Calculated properties

Formula	Space group	Theory	Energy of mixing from In2GaAl3N6 and In2GaSc3N6 in the P31m structure [meV/atom]
In2GaSc2AlN6	Cm	DFT (PBE)	-3.732